DFT results

Within r²SCAN, LaAgPt2Al2 in Cccm is found to have a mean distance from Pt to its 8 nearest neighbours of 2.712 Å.